First-principles data

Crystal & Symmetry & System & Theory & Remark & Result & measured \\
\hline
SrAg2S2 & I41/amd, no. 141 & uniaxially strained by -0.75% along [100] & r2SCAN meta-GGA & doubtful: the result may have an error that comes from the set-up or the analysis & electron band mass 0.34 m0 & - \\
MnCl2 & Cmc21, no. 36 & - & rVV10 & - & total magnetic moment per atom 0.00 Bohr magnetons per atom & - \\
TiZrO4 & C2/m, no. 12 & uniaxially strained by +3% along [001] & RS-DDH & - & reflectivity at 589 nm 12.40 %; real part of the complex refractive index at 589 nm 2.087; extinction coefficient κ (λ = 589 nm) 0.000; real part of the complex refractive index at 193 nm 2.499; extinction coefficient κ (λ = 193 nm) 1.230 & TiZrO4 (Pbcn): refractive index 2.2 (film, at 500 nm) \\
Mn2AlGa & P4/mmm, no. 123 & - & DFT (PBEsol) & - & crystallographic density Dx 6.949 g/cm^3; mean nearest-neighbour distance 2.523 Å; a-axis length 4.191 Å; c 2.811 Å; ⟨dNN⟩ (Ga site, 8-fold coordination) 2.523 Å & - \\